Simulation summary

compound & symmetry & theory & remark & VRH shear modulus G [GPa] & Hill Young's modulus EH [GPa] & highest Gamma-point phonon wavenumber of the calculated cell [1/cm] & mixing enthalpy with respect to I4/mmm Cr3Pd2 and I4/mmm Fe3Pd2 [meV atom⁻¹] & ν_VRH & aggregate compressional wave velocity VP [km/s] \\
\hline
Cr2FePd2 & Cmcm & MACE-MPA-0 (machine-learned potential) & doubtful: it relaxed to a cell whose proportions differ from the given one's by over 8% & 46.96 & 125.3 & 196.5 & 34.52 & 0.334 & 4.532 \\